## Ga2Sc2LaN5 [R-3m]
GW (G0W0 from r²SCAN) results
calculated smallest direct gap: 1.085 eV

## PdK4P2S8 [P-1]
B3LYP results
calculated smallest direct gap: 3.176 eV

## AlGa3P2As2 [P3m1]
N12-SX results
calculated smallest direct gap: 1.935 eV

## LaBa2AsO6 [Fm-3m]
PBEsol results
calculated smallest direct gap: 3.666 eV